Computed values

Calculations on KTaO3 [Cmmm] with HSE06+BSE yield a RI at 589 nm (incl. excitons) of 2.242. Experiment gives KTaO3 (phase not stated) a refractive index of 2.24 (2 to 77 K).
Calculations on NaCaBi [F-43m] with r2SCAN50 yield a calculated minimum vertical band gap of 3.429 eV.